a-SiO2 with an OH site density of 4.1 sites/nm², reaction [C2H3O2]* + MoF6 → F* + [C2H3O2]MoF5 at a full inhibitor layer of acetic acid (bound by AcOH + OH* → C2H3O2* + H2O; 3.4 per nm²), lateral cell area 1.45 nm², under 10 Pa of gas | transition-state theory on r²SCAN+rVV10 (remark: not checked against measurements; an unconfirmed saddle; one patch of a glass that a learned potential made; the slab has a lower form; with estimated vibrations) | kB T² d ln k/dT for the reaction from the adsorbed state at 400 °C: 1.31 eV | log10 of the prefactor of the reaction from the adsorbed state in s⁻¹ at 400 °C: 13.2 | log10(k/s⁻¹) from the adsorbed state at 400 °C: 3.4 | log10(k_−1/s⁻¹) for the reverse step at 400 °C: 1.9 | log10 of the reaction probability at 400 °C: -11.7